α-cristobalite SiO2(101) with 4.9 single silanols per nm², surface O atom (bonded to Si, and to Hf of the adsorbate; 0.3 Å below the adsorbate-free surface's top heavy atom) beside the adsorbed product of the step O-HfCl3* + AcOH → O-HfCl2(OAc)* + HCl (earlier: HfCl4 binds at O-H and loses Cl as HCl), coverage 0.61 per nm²
functional: r2SCAN ΔSCF on r2SCAN+rVV10 geometries
remark: its lab check passed, but had no case like this; the product may have lower forms
O 1s binding energy (referenced to the vacuum level of the adsorbate-free surface, calibrated to one measured line): 537.10 eV
O 1s binding energy shift relative to the substrate peak: -0.87 eV
initial-state contribution to the substrate-referenced oxygen 1s binding-energy shift: -0.24 eV
O 1s final-state shift vs. the substrate line: -0.63 eV

bare monoclinic HfO2(-111), surface O atom (bonded to 3 Hf, and to Ta of the adsorbate; 1.0 Å below the adsorbate-free surface's top heavy atom; one of 2 alike) beside reacted TaF5 (split into F4Ta (on Hf and O) and F (on Hf)), coverage 0.76 per nm²
functional: HSE06 ΔSCF on r2SCAN+rVV10 geometries
remark: its lab check passed, but had no case like this; other products may be lower
O 1s binding energy (referenced to the vacuum level of the adsorbate-free surface, calibrated to one measured line): 535.55 eV
O 1s binding energy shift relative to the substrate peak: 0.07 eV